DFT results

| crystal | case | functional | remark | mean energy of the lowest majority-spin Hf d level in the conduction band (above the valence band edge) [eV] | bottom of the lowest majority-spin Hf d level in the conduction band (above the valence band edge) [eV] | top of the lowest majority-spin Hf d level in the conduction band (above the valence band edge) [eV] | filling of the lowest majority-spin Hf d level in the conduction band [%] | share on Hf of the lowest majority-spin Hf d level in the conduction band [%] |
|---|---|---|---|---|---|---|---|---|
| bulk GaAs (F-43m) in which Hf substitutes for 6.25% of the Ga (N_Hf = 1.4×10²¹ cm⁻³) | periodic array of neutral dopants, at the undoped r2SCAN lattice, no spin-orbit coupling | HSE06 on r²SCAN geometries | not checked against measurements | 1.64 | 1.62 | 1.66 | 80 | 58 |